First-principles data

Crystal, Space group, System, Method, Cell volume per atom [Å³ per atom]
CdZn3Se4, R3m, -1.2% biaxial strain in the (11-20) plane, GGA-PBEsol, 23